DFT results

TaPt$_{3}$ [#221], on the lattice of TaRu3
functional: WC
density of electronic states g(E) within roughly 0.2 eV on either side of the Fermi level: 1.163 states/eV per atom
⟨v$_{F}$⟩: 2.800 10⁵ m/s